Computed values

YSi (space group Pnma) was studied in derived from the RPA on formation and cohesion (on PBEsol's orbitals), where its RPA heat of formation per unit mass equals 1.476 kJ/g.
Within derived from the RPA on formation and cohesion (on PBEsol's orbitals), YNi2B2 (space group C2/c) is found to have a RPA heat of formation per unit mass of 1.142 kJ/g.
Within derived from the RPA on formation and cohesion (on PBEsol's orbitals), Ni2Al (space group P2/m) is found to have a RPA heat of formation per unit mass of 0.925 kJ/g.
B20 PdAl was studied in derived from the RPA on formation and cohesion (on PBEsol's orbitals), where its RPA heat of formation per unit mass equals 1.363 kJ/g.
Within derived from the RPA on formation and cohesion (on PBEsol's orbitals), ε-CoSi is found to have a RPA heat of formation per unit mass of 1.087 kJ/g.
Within derived from the RPA on formation and cohesion (on PBEsol's orbitals), the Ni-Al compound NiAl (space group P213) is found to have a RPA heat of formation per unit mass of 1.268 kJ/g.
Within derived from the RPA on formation and cohesion (on PBEsol's orbitals), the Y-Ni-Al compound YNiAl2 (space group Cmcm) is found to have a RPA heat of formation per unit mass of 1.262 kJ/g.
titanium beryllium silicide (TiBeSi) (space group Pnma) was studied in derived from the RPA on formation and cohesion (on PBEsol's orbitals), where its RPA heat of formation per unit mass equals 1.852 kJ/g.
Within derived from the RPA on formation and cohesion (on PBEsol's orbitals), CsCl-type YAl is found to have a RPA heat of formation per unit mass of 0.784 kJ/g.
Within derived from the RPA on formation and cohesion (on PBEsol's orbitals), zirconium niobium carbide (ZrNbC2) (space group R-3m) is found to have a RPA heat of formation per unit mass of 1.613 kJ/g.